DFT results

* InP(110)/Fe3Si interface: r²SCAN interface energy E_int 1.41 J/m^2
* AlN(000-1)/HfGa3 interface: r²SCAN interface energy E_int 1.88 J/m^2